Calculations on Pd3NiSi8 [Pm-3m] with r2SCAN (remark: doubtful) yield an energy of mixing ΔE_mix (reference states: NiSi2 and PdSi2, both in space group Fm-3m) of 10.20 meV/atom.